Within r²SCAN on r²SCAN+rVV10 geometries, a surface Hf atom (bonded to 6 O, and to Br of the adsorbate; 1.9 Å below the adsorbate-free surface's top heavy atom) beside intact adsorbed HBr on (-111)-oriented monoclinic HfO2 after surface hydroxylation (2.3 × 10¹⁴ terminal and 2.3 × 10¹⁴ bridging OH groups/cm²) (areal coverage of 0.76 per square nanometer) (remark: at best metastable, as a reacted form is lower) is found to have a Bader atomic charge q(Hf) in the electronic ground state of 2.63 e and a Bader charge of Hf with the core hole (hole charge included) of 2.75 e.
Within r²SCAN on r²SCAN+rVV10 geometries, a Hf atom (bonded to 4 Cl, and to F of the surface) of intact adsorbed HfCl4 on α-cristobalite-type SiO2(101) with a surface fluorine concentration of 4.9 × 10¹⁸ atoms m⁻² (areal coverage of 0.61 per square nanometer) is found to have a Bader atomic charge q(Hf) in the electronic ground state of 2.35 e, a Bader charge of Hf with the core hole (hole charge included) of 2.35 e and a gain in QTAIM electron population of the adsorbate due to the core hole (exaggerates the charge transfer) of 0.05.
A Hf atom (in C8H25HfN4; bonded to 4 N, and to O of the surface) of reacted Hf(NMe2)4 (turned into C8H25HfN4 (with H from the slab, on O)) on β-Si3N4(0001) with 6.0 OH and 6.0 NH per nm² (coverage 0.67 per nm²) was studied in r²SCAN on r²SCAN+rVV10 geometries (remark: the surface is metastable, as it has a lower form; other products may be lower), where its Bader atomic charge q(Hf) in the electronic ground state equals 2.40 e, its Bader charge of Hf with the core hole (hole charge included) equals 2.40 e and its gain in QTAIM electron population of the adsorbate due to the core hole (exaggerates the charge transfer) equals 0.14.
Within r²SCAN on r²SCAN+rVV10 geometries, a Hf atom (bonded to 4 Cl, and to 2 Ru of the surface) of intact adsorbed HfCl4 on clean (0001) surface of ruthenium (areal coverage of 0.99 per square nanometer) is found to have a Bader atomic charge q(Hf) in the electronic ground state of 2.04 e, a Bader charge of Hf with the core hole (hole charge included) of 1.77 e and a gain in QTAIM electron population of the adsorbate due to the core hole (exaggerates the charge transfer) of 1.08.